Simulation summary

Task: estimate the HSE06 result for oxygen vacancy (V_O) close to the interface between amorphous La₂O₃ and amorphous HfO₂ (5.2 Å from interface 2 in a-HfO₂, coordinated by 3 Hf) (remark: one site in one model; a metastable level; the glass itself may hold the carrier; includes a wider rearrangement of the stack; not converged with the cell's size; a lower structure may be missing; this method missed its lab check).
Answer: ε(+2/+1) − E_VBM, a-La₂O₃ 3.87 eV, depth of the (+2/+1) defect level below the conduction band edge of amorphous La₂O₃ 0.85 eV, ε(+2/+1) − E_VBM, a-HfO₂ 4.62 eV and depth of the (+2/+1) defect level below the conduction band edge of amorphous HfO₂ 0.93 eV